* hexagonal WSi2 (P6222): GGA-PBEsol bulk modulus B0 235 GPa [measured: WSi2 (I4/mmm): bulk modulus = 222 GPa]
* CuAgBr2 (R-3m): GFN1-xTB (tight binding) bulk modulus B0 62 GPa